First-principles data

DFT-LDA predicts that a freestanding sheet of TiSnSSe3 [Pm] (2 layers) (remark: doubtful) has an electron work function of 5.98 eV. DFT (PBEsol) gives the (100) surface of TiNiGe [Pnma] (6.2 Å film) an electron work function of 2.99 eV. DFT (PBEsol) gives a (100)-oriented La3Sc surface [Imm2] (5.4 Å film) an electron work function of 2.87 eV. r2SCAN meta-GGA gives a (11-20)-oriented YTaC2 surface [R-3m] (4.9 Å film) an electron work function of 3.50 eV. DFT (PBEsol) predicts that a (110)-oriented Pd2LiBi surface [P4/mmm] (7.2 Å film) has an electron work function of 4.31 eV. DFT (PBEsol) gives a (010)-oriented Co2AgCu surface [Cm] (6.5 Å film) an electron work function of 4.50 eV. DFT (PBE) gives a (110)-oriented TiAuAg2 surface [P4/mmm] (9.5 Å film) an electron work function of 4.20 eV. Experimentally, Ag (Fm-3m) has a work function of 4.6 eV (approximate). DFT (PBEsol) gives a (0001)-oriented silver surface [R-3m] (14.6 Å film) an electron work function of 4.55 eV. DFT (PBEsol) predicts that a (11-20)-oriented iron platinum surface [R-3m] (5.4 Å film) has an electron work function of 4.81 eV. DFT (PBEsol) predicts that a (110) film of AuPt (about 8 Å thick) has an electron work function of 5.60 eV. DFT (PBE) predicts that a (101)-oriented BaCr2As2 surface [I4/mmm] (3.9 Å film) (remark: not the ground state) has an electron work function of 3.88 eV. DFT (PBEsol) gives the (010) surface of Ti2CSi [Pmc21] (14.1 Å film) an electron work function of 4.30 eV.